- ordered Mg0.25Zn0.75O in #6, sheared by +2.25% between the [001] and [100] axes: CHGNet 0.3.0 (machine-learned potential) energy relative to the unstrained structure 0.642 meV atom⁻¹, τ 0.731 GPa
- ordered Hf0.5Ti0.5O2 in #47, sheared by +2.25% between the [001] and [100] axes: PET-OMat-S (machine-learned potential) energy relative to the unstrained structure 1.898 meV atom⁻¹, τ 2.289 GPa
- Fe2Co2PtNi in Amm2, +1.2% biaxial strain in the (010) plane: PET-OMat-S (machine-learned potential) energy relative to the unstrained structure 2.211 meV atom⁻¹, mean in-plane normal stress in the tension-positive convention 2.281 GPa
- 8H-ZnS, +0.8% (0001) biaxial strain: PET-OMAD-S (machine-learned potential) energy relative to the unstrained structure 1.180 meV atom⁻¹, mean in-plane normal stress in the tension-positive convention 1.216 GPa
- In3Ga2P5 in R3m, -1.5% uniaxial strain along [11-20]: GGA-PBEsol energy relative to the unstrained structure 1.713 meV atom⁻¹, uniaxial stress (tension positive) -1.541 GPa
- Ta2MoCo9 in #160, -0.8% (0001) biaxial strain: MACE-MPA-0 (machine-learned potential) energy relative to the unstrained structure 2.303 meV atom⁻¹, mean in-plane normal stress in the tension-positive convention -3.910 GPa
- Ti6Co3Al7 in Pmm2, +1.2% shear strain between [100] and [010]: EAM (force field) energy relative to the unstrained structure 0.403 meV atom⁻¹, τ 0.674 GPa
- Ta3CN2 in Imm2, +3.38% shear strain between [001] and [100]: PET-MAD-S 1.6 (machine-learned potential) energy relative to the unstrained structure 7.661 meV atom⁻¹, τ 6.116 GPa
- RbVCl3 in #194, +1.5% (0001) biaxial strain: MACE-MPA-0 (machine-learned potential) energy relative to the unstrained structure 1.190 meV atom⁻¹, mean in-plane normal stress in the tension-positive convention 0.411 GPa
- ordered KCl0.5Br0.5 in #166, -1.6% (0001) biaxial strain: MACE-MPA-0 (machine-learned potential) energy relative to the unstrained structure 1.508 meV atom⁻¹, mean in-plane normal stress in the tension-positive convention -0.431 GPa
- α-CsSnI3 in #221, under uniaxial strain of -0.8% in the [001] direction: PW91 energy relative to the unstrained structure 0.380 meV atom⁻¹, uniaxial stress (tension positive) -0.299 GPa
- ordered Sn0.5Ge0.25Si0.25 in #25, -2% (001) biaxial strain: GFN1-xTB (tight binding) energy relative to the unstrained structure 5.503 meV atom⁻¹, mean in-plane normal stress in the tension-positive convention -1.506 GPa
- ordered Sn0.125Si0.375Ge0.5 in #25, -4.5% (001) biaxial strain: GGA-PBEsol energy relative to the unstrained structure 39.61 meV atom⁻¹, mean in-plane normal stress in the tension-positive convention -6.373 GPa
- Ta2W3Ge2Si8 in #42, under biaxial strain of +3% in the (001) plane, other dimensions fixed: MACE-MPA-0 (machine-learned potential) energy relative to the unstrained structure 37.78 meV atom⁻¹, mean in-plane normal stress in the tension-positive convention 12.94 GPa
- SnSi2Ge3 in #44, +1.2% (001) biaxial strain: GFN1-xTB (tight binding) energy relative to the unstrained structure 2.202 meV atom⁻¹, mean in-plane normal stress in the tension-positive convention 1.183 GPa
- Pb6SnSe7 in #139, under uniaxial strain of -1% in the [001] direction: GGA-PBE energy relative to the unstrained structure 1.116 meV atom⁻¹, uniaxial stress (tension positive) -1.222 GPa
- NiO in #166, +3% (0001) biaxial strain: rigid-ion Morse (force field) energy relative to the unstrained structure 18.54 meV atom⁻¹, mean in-plane normal stress in the tension-positive convention 10.26 GPa
- ordered In0.5Al0.5P in #115, under uniaxial strain of +1% in the [001] direction: PBEsol+D3(BJ) energy relative to the unstrained structure 0.472 meV atom⁻¹, uniaxial stress (tension positive) 0.668 GPa
- Yb2SO in #123, +1% (001) biaxial strain: GGA-PBEsol (remark: 4f levels left out) energy relative to the unstrained structure 2.385 meV atom⁻¹, mean in-plane normal stress in the tension-positive convention 2.206 GPa
- A-type Y2O3 in #164, +3% (11-20) biaxial strain: MACE-MPA-0 (machine-learned potential) energy relative to the unstrained structure 14.11 meV atom⁻¹, mean in-plane normal stress in the tension-positive convention 5.361 GPa
- O3-NaRuO2, under uniaxial strain of -4.5% in the [0001] direction: PET-OMat-S+D3(BJ) (machine-learned potential) energy relative to the unstrained structure 9.086 meV atom⁻¹, uniaxial stress (tension positive) -5.966 GPa
- CuAg7O4 in #166, +2% (10-10) biaxial strain: BLYP+D3(BJ) energy relative to the unstrained structure -0.355 meV atom⁻¹, mean in-plane normal stress in the tension-positive convention -0.164 GPa
- ZrPtS4 in #12, +1.5% (100) biaxial strain: PET-OMat-S+D3(BJ) (machine-learned potential) energy relative to the unstrained structure 3.923 meV atom⁻¹, mean in-plane normal stress in the tension-positive convention 1.914 GPa
- PdPtCo2O4 in C2/m, -1% biaxial strain in the (010) plane: DFT-LDA (remark: doubtful) energy relative to the unstrained structure 3.942 meV atom⁻¹
- GaSe in #140, uniaxial ε_[110] = +2.4%, ε⊥ = 0: GGA-PBEsol energy relative to the unstrained structure 1.765 meV atom⁻¹, uniaxial stress (tension positive) 1.244 GPa
- ordered In0.6Al0.4As0.4Sb0.6 in #44, sheared by +3% between the [010] and [100] axes: GGA-PBE energy relative to the unstrained structure 1.497 meV atom⁻¹, τ 0.518 GPa
- Th3Al2 in #127, -1.5% (001) biaxial strain: PET-MAD-S 1.6 (machine-learned potential) energy relative to the unstrained structure 0.746 meV atom⁻¹, mean in-plane normal stress in the tension-positive convention -0.346 GPa
- ordered W0.25Mo0.75S2 in #25, +2% (010) biaxial strain: MACE-MPA-0+D3(BJ) (machine-learned potential) energy relative to the unstrained structure 14.88 meV atom⁻¹, mean in-plane normal stress in the tension-positive convention 6.359 GPa
- rhombohedral GaLaO3, +2.4% (0001) biaxial strain: r2SCAN meta-GGA energy relative to the unstrained structure 15.99 meV atom⁻¹, mean in-plane normal stress in the tension-positive convention 8.773 GPa
- rock-salt BaS in Fm-3m, +1% uniaxial strain along [110]: PET-OMAD-S (machine-learned potential) energy relative to the unstrained structure 0.491 meV atom⁻¹, uniaxial stress (tension positive) 0.500 GPa
- In3Sn in #65, -1.5% (010) biaxial strain: DFT-LDA (remark: doubtful) energy relative to the unstrained structure 3.467 meV atom⁻¹
- ZnV2O6 in #5, +0.75% (001) biaxial strain: r2SCAN meta-GGA (remark: doubtful: it includes the strain energy of another functional's geometry) energy relative to the unstrained structure 0.723 meV atom⁻¹